SnTe2 (space group Pa-3), (110) surface, 10.6 Å film by DFT (PBEsol) => ionization potential 4.22 eV
Rh2Ga2Ge (space group P-3m1) by HISS => DOS within ~0.4 eV of E_F 0.342 states/eV per atom